First-principles data

* ordered Cd0.5Zn0.5O(010) surface (space group Pmn21), 6.1 Å film: PBE electron affinity 5.59 eV
* SnSiS2Se2 (space group C2), bismuth at the silicon position, under +3% of biaxial strain in the (001) plane ({110} on the underlying tetragonal axes), 1 in 5: PBEsol lattice constant a 8.186 Å, lattice constant b 9.732 Å, lattice constant c 5.742 Å, mean distance from the doped site to its 4 nearest neighbours 2.662 Å, change in volume per atom 1.858 %
* ordered Sn0.5Ge0.5N(010) surface (space group Ima2), 7.7 Å film: optB88-vdW ionization energy 4.70 eV
* molybdenum tetraboride(110) surface (space group Immm), 7.6 Å film: rev-vdW-DF2 computed band gap 0.00 eV
* Sc2Ge2S5 (space group P-3m1), chlorine at the sulfur position (next to 3 Ge and 3 Sc), 1 in 20: LAK (remark: doubtful: the moment doesn't fit the electron count, so bands are partly filled on this k-mesh) net spin moment of the cell 0.778 μB, largest spin moment on one atom 0.064 μB
* Ga2CuSiN4 (space group P-6m2), neutral missing silicon atom, 32-atom cell, from the pure elements: PBE (remark: doubtful: the cell isn't fully relaxed) formation energy 7.13 eV
* ZrTiS2Se2 (space group Pm): PBE+D3(BJ) density of states within about 0.4 eV of the Fermi level 0.196 states/eV per atom
* VTaCdO6 (space group Cm): PBE computed band gap 2.05 eV
* Hg3AsSe4I (space group P63mc): PBE+D3(BJ) lattice constant a 7.807 Å, lattice constant c 9.756 Å; vs lab value: a = 7.69, c = 9.968 Å (hexagonal)
* Pd (space group Fm-3m), (111) surface, 4.5 Å film: RPBE computed band gap 0.00 eV; vs lab value: bulk Pd (Fm-3m): band gap 0 eV (a metal, no gap)
* WZ aluminium arsenide(11-20) surface, 10.0 Å film: PBE+D3(BJ)-ATM surface energy 0.86 J/m²
* AlGaS3 (space group P-1), neutral sulfur antisite on the aluminum site, 30-atom cell: PBE mean outward shift of the defect site's first shell of neighbours 0.102 Å, largest shift of a host atom 0.347 Å
* ordered Al0.75Ga0.25As (space group P-43m): PBEsol+D3(BJ) formation energy -0.36 eV per atom
* ZrNi4As2 (space group P42/mnm), (001) surface, 7.4 Å film: LDA work function 4.71 eV
* Sc2YN3(010) surface (space group Immm), 4.6 Å film: MACE-MPA-0+D3(BJ) (machine-learned potential) surface energy 1.41 J/m²
* Al2B12CN13 (space group P1), far pair: HSE06 computed widest gap near the Fermi level 2.010 eV, computed gap between filled and empty levels 1.780 eV, net spin moment of the cell 2 μB, largest spin moment on one atom 0.261 μB
* ordered Mg0.5Cd0.5Te(110) surface (space group I-42d), 6.9 Å film: PBEsol mean distance to the nearest neighbour 2.751 Å, distance between the film's outermost nuclei 4.980 Å, shortest distance between two atoms 2.732 Å
* Al2GaAs2Sb(11-20) surface (space group P3m1), 8.3 Å film: LDA (remark: doubtful: it includes the strain energy of another functional's geometry) surface energy 0.72 J/m²
* YIn2Cu3O6 (space group C2/m), (010) surface, 5.1 Å film: PBEsol surface energy 0.94 J/m²
* zinc-blende mercury(II) sulfide(110) surface, 18.7 Å film: PBE ionization energy 5.59 eV; vs lab value: HgS (phase not stated): ionisation energy 5.9 eV (photoelectric threshold)
* AlCuLi6 (space group P-6m2): PBEsol density of states within about 0.4 eV of the Fermi level 0.372 states/eV per atom, shear modulus (Hill average) 8.77 GPa, Young's modulus (Hill average) 23.71 GPa, elastic constant C11 39.86 GPa, elastic constant C12 29.74 GPa, elastic constant C13 8.93 GPa
* Ag2Na2SeTe (space group P4mm): PBEsol volume 23.0 Å³ per atom
* ordered W0.5Mo0.5Se2 (space group Pmma): r²SCAN+rVV10 (remark: doubtful) electron effective mass 0.66 electron masses
* ordered In0.4Al0.6Sb (space group P1), neutral missing antimony atom (site 5 of 5), 30-atom cell, from the pure elements: PBE (remark: doubtful) formation energy 2.88 eV
* HfZrN2 (space group P-6m2): PET-OMAD-S (machine-learned potential) elastic constant C44 140.3 GPa, Poisson's ratio (Hill average) 0.239, longitudinal speed of sound in a polycrystal 6.370 km/s, transverse speed of sound in a polycrystal 3.732 km/s, elastic Debye temperature 545.3 K
* AlMoTi2(110) surface (space group Fm-3m), 8.9 Å film: PBE density of states within about 0.2 eV of the Fermi level 1.030 states/eV per atom
* In2SeS (space group P21/m), sheet, 1 layer: PBE+D3(BJ) ionization energy 5.59 eV
* W3S4Se2 (space group Cm), sheet, 1 layer: PBE computed smallest direct gap 1.844 eV
* WTaTi2N4 (space group P3m1), boron at the nitrogen position (next to 3 Ti and 3 W), 1 in 16: revPBE+U density of states within about 0.4 eV of the Fermi level 0.433 states/eV per atom
* TaHfBa2O6 (space group P4/mmm): LDA density of states within about 0.4 eV of the Fermi level 0.188 states/eV per atom
* CrTiC2(11-20) surface (space group R-3m), 8.8 Å film: optB86b-vdW (remark: doubtful: it includes the strain energy of another functional's geometry) surface energy 3.14 J/m²
* moncheite (platinum ditelluride), (10-10) surface, 7.0 Å film: PBE mean distance to the nearest neighbour 2.665 Å, distance between the film's outermost nuclei 5.412 Å, shortest distance between two atoms 2.664 Å